Calculated properties

Q: What does r2SCAN+rVV10 give for wurtzite-stannite Cu2CdGeS4 (Pmn21)?
A: The E_form is -0.52 eV atom⁻¹.

Task: estimate the PBEsol result for the strontium rhodium platinum hydride Sr2RhPtH6 (Fm-3m).
Answer: E_form -0.62 eV atom⁻¹

Q: What does PBE give for the sodium copper sulfide NaCu4S3 (Cmcm)?
A: The E_form is -0.34 eV atom⁻¹.

Q: What does r2SCAN give for MgPd2Sn (Cmcm)?
A: The E_form is -0.56 eV atom⁻¹.

Task: estimate the r2SCAN result for In3OBr (R3m).
Answer: E_form -0.62 eV atom⁻¹

Task: estimate the r2SCAN result for zincblende MgSe.
Answer: E_form -1.47 eV atom⁻¹
Experimentally, MgSe (NaCl type (B1), Fm-3m) has a formation enthalpy of -272 kJ/mol (298 K).

Task: estimate the r2SCAN result for LaBeO4B (P21/c).
Answer: E_form -3.15 eV atom⁻¹

Q: What does r2SCAN give for the barium gold aluminum silicide Ba2Au2Al6Si3 (I4mm)?
A: The E_form is -0.44 eV atom⁻¹.

Q: What does r2SCAN+rVV10 give for LiNbO3-type TiZnO3 (R3c)?
A: The E_form is -2.69 eV atom⁻¹.
Measurements on TiZnO3 (R-3) find a formation enthalpy of -309.1 kcal/mol (298 K).

Task: estimate the r2SCAN+rVV10 result for the lithium boride Li5B2 (R-3m).
Answer: E_form -0.09 eV atom⁻¹

Q: What does r2SCAN give for FeRh3 intermetallic (P63/mmc)?
A: The E_form is -0.10 eV atom⁻¹.

Task: estimate the r2SCAN result for the rubidium copper titanium sulfide Rb2Cu2TiS4 (P42/mcm).
Answer: E_form -1.24 eV atom⁻¹

Task: estimate the r2SCAN+rVV10 result for GeTe (P41) (no spin).
Answer: E_form -0.04 eV atom⁻¹
Experimentally, GeTe (R3m) has a formation enthalpy of -33.5 kJ/mol.

Task: estimate the r2SCAN+rVV10 result for Mo4S8I (P2/m).
Answer: E_form -0.89 eV atom⁻¹

Task: estimate the vdW-DF-cx result for TlOH (P-3m1).
Answer: E_form -0.76 eV atom⁻¹
In experiments on TlOH (phase not stated), the formation enthalpy is -57.1 kcal/mol, or -0.825 eV/atom (298 K).

Task: estimate the PBEsol result for the silver zinc scandium sulfide AgZnScS3 (R3m).
Answer: E_form -1.09 eV atom⁻¹

Task: estimate the r2SCAN result for Cs2BrClF2 (P4/mmm).
Answer: E_form -2.00 eV atom⁻¹

Q: What does r2SCAN+rVV10 give for the potassium indium selenide KInSe2 (I-42d)?
A: The E_form is -1.06 eV atom⁻¹.

Task: estimate the r2SCAN+rVV10 result for NaB3O5 (Pnma).
Answer: E_form -2.51 eV atom⁻¹
As measured, Na2B6O10 (phase not stated) has a formation enthalpy of -1101.4 kcal/mol (298 K).

Task: estimate the r2SCAN+rVV10 result for the barium magnesium iridium hydride BaMg2IrH8 (P-3m1).
Answer: E_form -0.47 eV atom⁻¹

Task: estimate the PBEsol result for the tantalum oxide Ta2O5 (I-4).
Answer: E_form -2.88 eV atom⁻¹
Experiment gives Ta2O5 (phase not stated) a formation enthalpy of -489 kcal/mol (298 K).

Task: estimate the r2SCAN result for K2NbO3(OH) (Cc).
Answer: E_form -2.30 eV atom⁻¹

Task: estimate the r2SCAN result for SrPd2As2 (I4/mmm).
Answer: E_form -0.84 eV atom⁻¹

Q: What does r2SCAN give for YMgRh4 intermetallic (F-43m)?
A: The E_form is -0.56 eV atom⁻¹.